First-principles data

## gaseous HCOOMe⁻, doublet, in loosely held pieces, anion of: methyl formate
ωB97X-D3(BJ) results
remark: the ion is at best metastable
minimum C-H distance: 1.084 Å
minimum C-O distance: 1.248 Å

## the intermediate in the aqueous cleavage of the Si-C bond of SiF3-CH(SiH3)2 (a cluster model of SiC or SiCO) by water, 3 further explicit waters, in pure water, associative path; at this point: adduct
B3LYP-D4/C-PCM results
Si(central)–C(leaving) bond length: 1.912 Å

## otherwise hydrogen-covered silicon (110) surface, reaction SiH3Cl(g) → SiH3* + Cl* (dissociative adsorption) at two bonded surface atoms (bare Si and bare Si), surface cell area 1.25 nm²
r²SCAN+rVV10 results
R(Si-Si) in the transition-state geometry, new bond: 2.98 Å
transition-state interatomic distance of the Cl–Si bond made in the reaction: 2.33 Å
d(Si–Cl) at the TS (bond cleaved): 2.24 Å
lower limit of the transition-state imaginary frequency: 135 cm-1

## amorphous InGaZnO_x (In/Ga/Zn molar ratio 1/4/1), O atom (bonded to 1 In and 2 Ga at 1.86 to 2.11 Å) (the lower in coupling of 2 such), undefected host, quenched structure no. 1
r²SCAN with semicore states results
remark: such values missed their lab check; a learned potential made the glass
electric quadrupole coupling constant C_Q of the O-17 nucleus: 3.85 MHz

## amorphous InGaZnO<sub>4</sub>, O atom (bonded to 1 In, 1 Ga and 2 Zn; to 1 In, 1 Ga and 1 Zn without the defect; 3.62 Å from the defect) at an O vacancy (charge 0; the missing O was bonded to 1 In, 1 Ga and 1 Zn; nearest metals In at 1.8 Å, Zn at 1.9 Å, Ga at 2.3 Å, In at 2.9 Å and In at 3.5 Å)
HSE06 on r²SCAN geometries results
remark: such values missed their lab check; a learned potential made the glass
electric quadrupole coupling constant C_Q of the O-17 nucleus: -2.51 MHz

## wz-AlN:Mg,Sn with 16.7% Mg and 16.7% Sn as percentages of all cation sites, zero pressure, one Al<sub>32</sub>Mg<sub>8</sub>Sn<sub>8</sub>N<sub>48</sub> SQS, single-domain state
GGA-PBEsol results
remark: the same calculation in r2SCAN+rVV10 missed its lab check
piezoelectric strain constant d<sub>33</sub>: 7.7 pm/V
piezoelectric strain constant d<sub>31</sub>: -3.3 pm/V
piezoelectric strain constant d<sub>15</sub>: -4.5 pm/V
effective piezoelectric coefficient d33,f of a clamped film along c: 5.46 pm/V

## hydroxyl-covered wurtzite-type ZnO(0001) bearing 5.6 bridge-bonded OH groups per square nanometer, surface Zn atom (bonded to 4 O; 1.2 Å below the adsorbate-free surface's top heavy atom; one of 3 alike) beside the adsorbed product of the step O-H* + WF6 → O-WF5* + HF, 0.92 nm⁻² coverage
r²SCAN ΔSCF on r²SCAN+rVV10 geometries results
remark: its lab check passed, but had no case like this; the slab has an unscreened polarization field; the product may have lower forms
screening component of the substrate-referenced zinc 2p3/2 binding-energy shift: 0.28 eV

## amorphous InGaZnO_x (In/Ga/Zn molar ratio 3/1/2), In atom (bonded to 6 O; 3.84 Å from the defect) at an O vacancy (charge +2; the missing O was bonded to 1 In, 1 Ga and 2 Zn; nearest metals Ga at 1.9 Å, In at 2.4 Å, Zn at 2.4 Å, Zn at 2.9 Å and Zn at 3.0 Å)
r²SCAN results
remark: not checked against measurements; a learned potential made the glass; includes a lasting rearrangement of the glass; without the cell's charged background, about 0.2 eV higher per unit of positive charge; with the core hole its sign may differ
initial-state contribution to the In 1s binding energy shift from the average over In atoms in the defect-free film: -0.23 eV
initial-state ΔBE(In 1s) vs. the same atom without the defect: -0.16 eV

## amorphous HfO<sub>2</sub> with 6.7 OH per 100 Å² of surface, reaction O-H* + Ru(EtCp)2 → O-Ru(EtCp)* + EtCpH (Ru(EtCp)2 = bis(ethylcyclopentadienyl)ruthenium) at a full inhibitor layer of butanethiol (bound by BuSH + OH* → C4H9S* + H2O; 3.3 per nm²), less one molecule per cell,, 10 Pa gas pressure, 1.19 nm² cell
transition-state theory on optB88-vdW//r²SCAN+rVV10 results
remark: not checked against measurements; a lower path may exist; one patch of a glass that a learned potential made; with estimated vibrations
activation energy of the reaction from the adsorbed state, from the local Arrhenius slope at 250 °C: 2.11 eV
decadic logarithm of the rate coefficient in s⁻¹ for reaction out of the adsorbed state at 250 °C: -7.8
common logarithm of the rate coefficient for the reverse process (per second) at 250 °C: 4.6
log10 of the site-normalized forward reaction rate in s⁻¹ at 250 °C, treating the reaction as irreversible: -10.2

## gas-phase dissociative ionization e⁻ + HfCp2Cl2 → HfCpCl2⁺ + Cp + 2 e⁻
r²SCAN-D4//ωB97X-D3(BJ) results
remark: not checked against measurements
thermochemical threshold at 0 K: 10.53 eV

## calcium disilicide (CaSi<sub>2</sub>) [R-3m], Ca_Si–V_Si defect complex
GGA-PBEsol results
remark: not checked against measurements
association energy (positive means attraction) for Si vacancy and Ca on Si's site: 2.09 eV

## bixbyite indium oxide [Ia-3], H<sub>i</sub>–C<sub>O</sub> complex, charge -1, C1 symmetry, local vibrational mode: the highest of 4, mainly a stretch of C-H
r²SCAN results
harmonic vibrational frequency: 3044 cm-1
harmonic wavenumber with deuterium substituted for the hydrogen atom of the defect: 2232 cm-1
ω<sub>harm</sub> (¹²C → ¹³C at the defect's C): 3035 cm-1

## amorphous In-Ga-Zn oxide (In:Ga:Zn = 1:1:2), O atom (bonded to 2 In, 1 Ga and 1 Zn; 3.94 Å from the defect) at an O vacancy holding one H (charge +1; as H on metal; the missing O was bonded to 1 In, 1 Ga and 2 Zn; nearest metals Zn at 1.9 Å, Zn at 1.9 Å, In at 2.3 Å, Ga at 2.9 Å and Ga at 3.6 Å)
HSE06 on r²SCAN geometries results
remark: such values missed their lab check; a learned potential made the glass
electric quadrupole coupling constant C_Q of the O-17 nucleus: -2.63 MHz

## iPrOH adsorbed on bare NiSi(010), in the setting Pnma, whose b is the shortest axis, non-dissociative adsorption, θ = 0.89 nm⁻²
r²SCAN+rVV10 results
remark: the thin slab distorts; the surface is metastable, as it has a lower form
deformation energy of the surface: 0.05 eV
E<sub>def</sub>(adsorbate): 0.16 eV
interaction energy of the deformed adsorbate and surface: -1.49 eV
ΔE<sub>c</sub>,nl on adsorption (nonlocal dispersion term): -0.33 eV

## surface reaction Si<sub>3</sub>H<sub>8</sub>(ads) + Cl(ads) → SiH<sub>3</sub>SiH<sub>2</sub>SiH<sub>2</sub>(ads) + HCl(ads) on Si-terminated PtSi(011) (lattice parameters b < a < c)
harmonic transition-state theory on rev-vdW-DF2 results
remark: this method missed its lab check on barriers
log10 of the forward rate constant in site⁻¹ s⁻¹ at 200 °C and unit coverages: -1.0
log10 of the forward rate constant in site⁻¹ s⁻¹ at 300 °C and unit coverages: 1.2
log10 of the forward rate constant in site⁻¹ s⁻¹ at 400 °C and unit coverages: 2.8
log10 of the reverse rate coefficient in s⁻¹ per surface site at 300 °C, for unit coverages of the reacting species: 5.6

## P at the Σ11 (113)[1-10] symmetric tilt grain boundary in fcc Ir, substituting for Ir, 1.17 solute atoms per nm²
PBEsol + Landauer transport results
remark: the same calculation in r2SCAN missed its lab check on pure metals' clean boundaries; may not be converged
impurity-induced excess boundary resistance (resistance × area): 0.074 fΩ m²
specific resistance (resistance × area): 0.353 fΩ m²
⟨R⟩, average electron reflection probability: 42.0 %
Landauer conductance per unit area: 1.190 ×10¹⁵ S/m²